First-principles data

r2SCAN with half a core hole run on amorphous In-Ga oxide (In:Ga = 3:1), O atom (neighbours Ga at 1.81 Å (which has 4 O), In at 2.12 Å (5 O), In at 2.16 Å (5 O); 3.39 Å from the defect) at an O vacancy (charge 0; the missing O was bonded to 4 In; nearest metals In at 1.9 Å, In at 2.1 Å, In at 2.3 Å, In at 3.0 Å and Ga at 3.2 Å) (remark: such values missed their lab check; a learned potential made the glass; it may ionize in a larger cell) finished: O K-edge XANES onset shift (same atom, with defect minus without) = -0.31 eV, centre-of-gravity shift of the O K-edge absorption spectrum with respect to the same atom in the defect-free cell = 0.07 eV
ωB97X-D3(BJ) run on gaseous MoOCl(NH2), name: amidochlorooxomolybdenum (remark: a ground state's spin is unsure) finished: Mo–O distance = 1.652 Å, Mo–Cl distance = 2.292 Å, Mo–N distance = 1.948 Å, angle subtended at Mo by Cl and N = 116 degrees, angle subtended at Mo by Cl and O = 120 degrees, angle subtended at Mo by N and O = 123 degrees
RPBE//rev-vdW-DF2 run on cyclo[C(CHCH3)CHCHCHCH]* + O* → cyclo[C(CHCH2)CHCHCHCH]* + OH* on Ru(0001) (remark: not checked against measurements) finished: reaction energy with each species adsorbed separately = 0.49 eV
scalar-relativistic r2SCAN run on Al–Mo pair (neutral atoms, isolated), spin treatment: unrestricted, state: lowest found finished: net number of unpaired spins at a separation of 2 Å = 5
LAK on r2SCAN geometries run on non-crystalline InGaZnO4 formed by cooling at 270 kelvin per picosecond, O atom (bonded to 1 In, 1 Ga and 2 Zn; to 1 Ga and 2 Zn without the defect; 3.12 Å from the defect) at interstitial H (charge -1; as a hydroxyl; nearest metals Ga at 2.4 Å, In at 2.6 Å, In at 2.6 Å, Zn at 3.0 Å and Ga at 3.2 Å) (remark: such values missed their lab check; a learned potential made the glass; it may ionize in a larger cell; metals trap two of the electrons, and in HSE06 such forms are almost never as stable as charge +1; includes a lasting rearrangement of the glass) finished: ¹⁷O quadrupole coupling constant (C_Q) = -3.45 MHz
RPBE ΔSCF on r2SCAN+rVV10 geometries run on bare Mo(110), surface Mo atom (bonded to H and 10 Mo, and to 2 C of the adsorbate; 0.1 Å above the adsorbate-free surface's top heavy atom; one of 2 alike) beside the adsorbed product of the step ZnEt* → Zn* + Et* (earlier: ZnEt2 dissociates at its bond to Et), coverage 0.89 per nm² (remark: its lab check passed, but had no case like this; the product may have lower forms) finished: Mo 3d5/2 core-level binding energy relative to E_F (calibrated against one experimental peak) = 227.86 eV, molybdenum 3d5/2 core-electron binding energy shift (ΔCEBE) from the same level in the substrate = -0.04 eV
transition-state theory on ωB97M-V//r2SCAN+rVV10 run on a-SiO2 slab with 4.1 surface OH per nm², reaction [C4H9O3P]H* + HfCl4 → [C4H9O3P]HfCl3* + HCl at a full inhibitor layer of butylphosphonic acid (bound by BuPO3H2 + OH* → PC4H10O3* + H2O; 3.4 per nm²), surface cell area 1.45 nm², p = 10 Pa (remark: not checked against measurements; a chelated product may be lower; one patch of a glass that a learned potential made; the separated products may be too high; the slab has a lower form; with estimated vibrations) finished: Arrhenius activation energy of the gaseous product's desorption step, 250 °C = 0.44 eV, base-10 logarithm of the product desorption rate constant in s⁻¹ at 250 °C = 11.1
rev-vdW-DF2 run on H/Ge(111) at 1 ML coverage (one H atop each surface Ge), band of the symmetric Hf-Cl stretch of Cl bonded to Hf (one mode per cell) at the reacting site after the step Ge-H* + HfCl4 → Ge-HfCl3* + HCl, simulation cell of 1.2 nm² (remark: the product may have lower forms) finished: ν̃_harm = 373 1/cm
transition-state theory with Eckart tunneling on ωB97M-V//ωB97X-D3(BJ) run on the gas-phase protolysis Rh(C2H4)2Cp + N2H4 → Rh(NH2NH)(C2H4)2 + CpH (remark: this method missed its lab check on rates) finished: log10 k at 100 °C (high-pressure limit, k in cm³ molecule⁻¹ s⁻¹) = -35.6, log10 k at 200 °C (high-pressure limit, k in cm³ molecule⁻¹ s⁻¹) = -31.3, log10 k at 300 °C (high-pressure limit, k in cm³ molecule⁻¹ s⁻¹) = -28.4, log10 k at 400 °C (high-pressure limit, k in cm³ molecule⁻¹ s⁻¹) = -26.3
DFT-r2SCAN run on ordered Hf0.5Zr0.5O2 (Pc, No. 7), Co substitutional on Hf (Co_{Hf}), M_tot = 4 μ_B at q = -1, M_tot = 3 μ_B at q = -2 (remark: a real capture probably passes through an excited state; the host also self-traps holes; such barriers missed their lab check, and real ones can be far lower) finished: ΔE_b for h⁺ capture (Marcus), initial charge state -2 = 0.12 eV
r2SCAN + T-matrix and Boltzmann transport run on wurtzite AlN (P63mc, No. 186), As substitutional on N (As_{N}), spin-1/2 defect with q = +1, phonon-electron scattering omitted, mean over crystal directions (remark: this method missed its lab check on dopants that give free carriers; the defect's scattering is probably a little low; leaves out scattering by the defect's spin or reorientation; rough, as it's largely extrapolated to long waves) finished: κ_lat(300 K) at a defect concentration of 1×10²¹ cm⁻³ = 30.2 W/m-K
transition-state theory on HSE06-D3(BJ)//r2SCAN+rVV10 run on a-TiO2 slab with 4.1 surface OH per nm², reaction O-H* + Mo(NMe2)4 → O-Mo(NMe2)3* + HNMe2 (Mo(NMe2)4 = tetrakis(dimethylamido)molybdenum), surface cell area 1.46 nm², p = 10 Pa (remark: not checked against measurements; one patch of a glass that a learned potential made) finished: Arrhenius activation energy of the gaseous product's desorption step, 250 °C = 0.77 eV, base-10 logarithm of the product desorption rate constant in s⁻¹ at 250 °C = 11.0
r2SCAN+rVV10 run on H-passivated Si(100)-2×1 with each dimer atom bonded to one H, reaction Si-H* + Hf(MeCp)2Me(OMe) → Si-Hf(MeCp)2(OMe)* + CH4 (Hf(MeCp)2Me(OMe) = methoxo(methyl)bis(methylcyclopentadienyl)hafnium), supercell area of 1.18 nm² finished: d_TS(H–C) of the bond formed in the reaction = 1.37 Å, d_TS(Hf–Si) of the bond formed in the reaction = 3.96 Å, Si–H separation at the saddle point for the bond that breaks = 1.94 Å, Hf–C separation at the saddle point for the bond that breaks = 2.41 Å, lower bound on ν_imag of the transition state = 1068 1/cm, ZPE correction to the transition-state energy, relative to the separated reactants = -0.03 eV
HSE06-D3(BJ)//r2SCAN+rVV10 run on clean GaN(0001) 2x2, Ga adatom model, neutral Sn atom on Ga's site, surface supercell of 1.05 nm² (remark: r2SCAN+rVV10 missed its lab check; includes a rearrangement of the surface; the polar slab has an unscreened field) finished: segregation energy from the fifth atomic layer to an adatom's place (negative if favourable) = -3.35 eV
r2SCAN+rVV10 run on 4-layer stack of BN in Ab Bc Ab Ba stacking, stacking notation starts at the bottom, capitals mark anions (remark: not checked against measurements) finished: VBM relative to the vacuum level above (at 0.95 of the way from Γ to K) = -6.094 eV, fraction of the VBM probability density in layer 1 from the bottom = 0.00 %, fraction of the VBM probability density in layer 2 from the bottom = 1 %, fraction of the VBM probability density in layer 3 from the bottom = 38 %, fraction of the VBM probability density in layer 4 from the bottom = 61 %, conduction band minimum at M relative to the top vacuum level = -1.165 eV
ωB97X-D3(BJ) run on gaseous ScH2⁺, singlet, cation of: scandium dihydride (remark: a ground state's spin is unsure) finished: ZPE correction = 0.255 eV
r2SCAN-D4//ωB97X-D3(BJ) run on gas-phase dissociative electron attachment e⁻ + Ti(OEt)3 → Ti(OEt)2 + OEt⁻ (remark: not checked against measurements) finished: thermochemical reaction threshold ΔE(0 K) = 3.05 eV
HISS run on regular Si-Si bond plus added sulfur in the near-interface region of SiO2-covered Si(001) (model 2), 1.9 Å from interface 1 on the Si side (remark: one site in one model; one charge is only metastable; the passivant doesn't stay bonded at the defect; the defect moves or rebonds away from this site; the same calculation in HSE06 missed its lab check) finished: Fermi energy relative to the Si VBM at which charge states +2 and 0 are equally stable = -0.24 eV, Fermi energy relative to the Si VBM at which charge states +1 and 0 are equally stable = -0.49 eV
ωB97M-V//ωB97X-D3(BJ) run on the gas-phase reaction HCl + SiF(OSiH3)3 → HF + SiCl(OSiH3)3, second reactant: a molecular model of a fluoride; surface modeled: silica finished: Eckart tunneling correction factor for the highest transition state at 100 °C = 1, Eckart tunneling correction factor for the highest transition state at 200 °C = 1, Eckart tunneling correction factor for the highest transition state at 300 °C = 1, Eckart tunneling correction factor for the highest transition state at 400 °C = 1
rev-vdW-DF2 run on atomic sulfur incorporated interstitially just below the Si-terminated (111) facet of C54 TiSi2, axes a < b < c, 1.5 S atoms/nm², most stable site 2.15 to 4.3 Å deep (remark: the clean surface is partly reconstructed; metastable, as a structure with a displaced host atom lies over 1 eV lower) finished: S z-coordinate relative to the top atoms of the clean slab (positive towards vacuum) = -4.61 Å, minimum S–Ti interatomic distance = 2.14 Å, minimum S–Si interatomic distance = 2.18 Å, q_Bader(S) = -1.58 e
scalar-relativistic Hartree-Fock run on Mg–Mo pair (neutral atoms, isolated), zero of energy at infinitely separated atoms, lowest electronic state obtained (remark: not checked against measurements) finished: V(r = 1.1 Å) = 69.59 eV, V(r = 1.2 Å) = 47.08 eV, V(r = 1.3 Å) = 32.33 eV, V(r = 1.4 Å) = 22.89 eV, V(r = 1.5 Å) = 16.77 eV, V(r = 1.6 Å) = 12.14 eV
DFT-PBEsol run on Pca2_1 HfO2:(La,Ce) with 12.5% La and 6.25% Ce on the cation sublattice and 3.12% charge-compensating V_O on the O sublattice, cell relaxed to zero stress, single Hf26La4Ce2O62 SQS, lowest-energy polarization inversion path found with no imposed uniformity, 32 f.u. (remark: not checked against measurements; the polar phase is strongly distorted) finished: transition-state energy for polarization switching, relative to the initial polar state = 17.6 meV per formula unit
DFT-HSE06 run on B4-type GaN with 41.7% of its cation sites occupied by Sc, columnar dopant ordering along the c axis, Ga28Sc20N48 supercell, cell shape and volume relaxed to zero stress (remark: not checked against measurements) finished: thickness-mode electromechanical coupling coefficient kt² = 12.0 %
HSE06 + one-dimensional multiphonon theory run on alpha-Al2O3 (R-3c), interstitial C, net spin 0 μB at charge 0 and 1 μB at charge -1 (remark: a lower electronic state was found; depends on where the coupling is taken; such values missed their lab check badly, and real capture can be far faster) finished: direct MPE electron capture cross section at 300 K (initial charge 0) = 1.9e-18 cm², direct MPE electron capture cross section at 150 K (initial charge 0) = 1.1e-18 cm², direct MPE electron capture cross section at 450 K (initial charge 0) = 4.4e-18 cm², electron capture coefficient C_n at 300 K by direct multiphonon capture, initial charge state 0 = 3.6e-11 cm³/s, activation energy of the electron capture cross-section near 300 K, charge state 0 = 0.04 eV
r2SCAN+rVV10//rev-vdW-DF2 run on the reaction H2* → 2 H* on Rh(111) precovered with 2.5 acac per nm², 1.57 nm² cell, acac: acetylacetonate (remark: not checked against measurements; the slab's lower magnetic state isn't used) finished: reaction energy with each species adsorbed separately = -0.21 eV
rev-vdW-DF2 on r2SCAN+rVV10 geometries run on one Re atom on unsupported monolayer h-BN with one missing B atom (remark: the same calculation in r2SCAN+rVV10 missed its lab check; a second code binds it more weakly) finished: E_bind at the most favourable binding site, free-atom reference, positive when bound = 9.20 eV, transition-state energy for penetration relative to the free atom = -8.09 eV
r2SCAN-D4//ωB97X-D3(BJ) run on NbF5 + Si2H6 → Nb(SiH3)F4 + SiH3F (silylation, gas phase) (remark: not checked against measurements; part of the path wasn't followed, so the barrier may be higher) finished: ΔH‡(298 K) from separated reactants on the singlet surface = 86.8 kJ mol⁻¹
B3LYP-D4/C-PCM run on transition state in the aqueous oxidation of the Ge-H bond of GeH(GeH3)2-H (a cluster model of germanium) by HO2⁻, 4 further explicit waters, etchant at 1 mol/L, one-step oxidation; at this point: Ge-O forms, H-O forms, Ge-H breaks and O-O breaks finished: d(Ge–H) for the bond to the leaving group = 1.663 Å, abs(ν_imag) = 746 1/cm, bond-forming Ge–O distance = 2.886 Å, angle between the incoming and leaving groups at the reaction center = 9 degrees
scalar-relativistic r2SCAN run on an isolated pair of neutral Cu and Re atoms, lowest electronic state found, head-on collision, by centre-of-mass energy (remark: not checked against measurements) finished: classical turning point at 300 eV = 0.863 Å, classical turning point at 1000 eV = 0.652 Å, classical turning point at 3000 eV = 0.4778 Å
LAK on r2SCAN geometries run on a-In-Ga-O (cation ratio In:Ga = 2:1), O atom (bonded to 2 In and 2 Ga; 2.59 Å from the defect) at an O vacancy holding one H (charge +1; as H on metal; the missing O was bonded to 3 In and 1 Ga; nearest metals In at 2.1 Å, Ga at 2.1 Å, In at 2.4 Å, In at 2.6 Å and In at 3.3 Å) (remark: such values missed their lab check; a learned potential made the glass) finished: ¹⁷O quadrupole coupling constant (C_Q) = -3.13 MHz
a mean-field microkinetic model on optB88-vdW//rev-vdW-DF2 (worse than guessing on published processes) run on Rh(CH2CHCH2)(CO)2/purge/SiH4/purge sequence for thermal RhSi ALD on MnP-structured RhSi(011) with Si termination (cell axes b < a < c), doses: 10 Pa for 2 s then 100 Pa for 10 s, with 5 s purges (remark: this model missed its lab check; growth from the precursor alone may be false; the model has no sink for the precursor's carbon, so any that stays limits growth; self-limited growth) finished: net Rh GPC at 200 °C = 2.9 atoms/nm², net Si GPC at 200 °C = 3.9 atoms/nm², net Rh GPC at 300 °C = 13 atoms/nm², net Si GPC at 300 °C = 17 atoms/nm²
RPBE//rev-vdW-DF2 run on the reaction Rh(acac)(CO)2(g) + 1/2 [Al(N(CH3)2)3]2(g) → RhAl(s) + CH3CCC(CH3)O(g) + 1/2 HN(CH3)2(g) + 5/2 CH3NCH2(g) + 2 CO(g) + 1/2 H2(g) + H2O(g), acac: acetylacetonate (remark: this method missed its lab check, putting depositions too far uphill) finished: ZPE-uncorrected reaction energy (electronic energies only) = 4.16 eV, Gibbs free energy change at 200 °C for gaseous reactants and products each at 1 bar = -1.08 eV, Gibbs free energy change at 300 °C for gaseous reactants and products each at 1 bar = -2.06 eV, Gibbs free energy change at 400 °C for gaseous reactants and products each at 1 bar = -3.03 eV